Within TM, a neutral Ir vacancy (4-fold site) in NpIr2Si2 (P4/nmm) (40-atom cell) (remark: not the ground state) is found to have a density of states within about 0.4 eV of the Fermi level of 0.940 states/eV per atom, a spin polarisation near the Fermi level of 45.21 %, a net spin moment of the cell of 27.87 μB and a largest spin moment on one atom of 3.437 μB. Within PBEsol, Te_S in monoclinic Sc4PSe2S (P2/m) (site fraction 1/4) is found to have a density of states within about 0.4 eV of the Fermi level of 0.457 states/eV per atom. Within PBEsol, cubic V6CrGa (Pm-3) is found to have a density of states within about 0.4 eV of the Fermi level of 1.040 states/eV per atom. As measured, SrRuO3 (perovskite, Pnma) has an ordered moment of 1.4 μB (for Ru, neutron diffraction). SrRuO3 (I4/mcm) was studied in MS0, where its density of states within about 0.4 eV of the Fermi level equals 0.273 states/eV per atom, its spin polarisation near the Fermi level equals -79.87 % and its largest spin moment on one atom equals 1.406 μB.